Calculated properties

Task: estimate the PET-OMat-S (machine-learned potential) result for a neutral Ga monovacancy (V_Ga) (site 1 of 3) in AsGa₇P₆ [R3] (28-atom cell, chemical potentials of the pure elements).
Answer: ΔEf 4.22 eV

Task: estimate the MS-PBEl result for a neutral Se monovacancy (V_Se) in AlC₂Hf₄Se [P-6m2] (32-atom cell, chemical potentials of the pure elements) (remark: doubtful: it includes the strain energy of another functional's geometry).
Answer: ΔEf 3.38 eV

Q: What does DFT (PBEsol) give for a neutral Y vacancy in Y2Pd4GaSn3 [P-4m2] (30-atom cell, from the pure elements)?
A: The ΔEf is 3.55 eV.

Q: What does vdW-DF2 give for neutral interstitial F (Fᵢ) in Mn₂O₃Ra [C2/m] (36-atom cell, chemical potentials of the pure elements) (remark: doubtful: it includes the strain energy of another functional's geometry)?
A: The ΔEf is -2.85 eV.

Q: What does r2SCAN meta-GGA give for a neutral Hf vacancy in HfPtGe [P31m] (27-atom cell, from the pure elements)?
A: The ΔEf is 2.32 eV.

Task: estimate the r2SCAN+D3(BJ) result for a neutral Ag-on-Ga antisite in Ag2InGaTe4 [I-42m] (32-atom cell, from the pure elements).
Answer: ΔEf 1.50 eV

Task: estimate the r2SCAN meta-GGA result for neutral Ga on the Al site (Ga_Al) in AlAs₃Ga₃N [Pmm2] (32-atom cell, chemical potentials of the pure elements).
Answer: ΔEf 0.97 eV

Q: What does DFT (PBEsol) give for a neutral Pd monovacancy (V_Pd) (14-fold site) in Cu₄LaPd₈ [C2/m] (26-atom cell, chemical potentials of the pure elements)?
A: The ΔEf is 1.52 eV.